1. non-crystalline InGaZnO₄, In atom (bonded to 6 O; 2.28 Å from the defect) at an O vacancy (charge +2; the missing O was bonded to 1 In and 3 Zn; nearest metals Zn at 2.0 Å, Zn at 2.1 Å, In at 2.3 Å, Zn at 2.6 Å and In at 3.2 Å): DFT-r2SCAN (remark: not checked against measurements; a learned potential made the glass; without the cell's charged background, about 0.2 eV higher per unit of positive charge; with the core hole its sign may differ) initial-state indium 1s core-electron binding energy minus its mean value in the film without defects 0.48 eV, initial-state In 1s core-level binding energy shift relative to the same atom in the defect-free structure 0.56 eV